Calculated properties

Task: estimate the DFT-PBEsol result for the W impurity on the (0001) surface of Ru in P6₃/mmc, hexagonal (unreconstructed vicinal (011̄9) surface, close-packed B steps (triangular microfacet) alternating with A steps, mean terrace width 10.5 Å, W substituting for a surface Ru atom at the terrace center, one W per 8.1 Å of step length).
Answer: magnetic moment of W 0.0 μB